At the r²SCAN+rVV10 level, Ag1 Te2 (101̄0) [P3̄m1, #164] shows a work function of 4.61 eV. At the r²SCAN+U level, Lu3 Mn5 O14 [R3̄m, #166] shows a net magnetization of 0.73 μ_B/atom.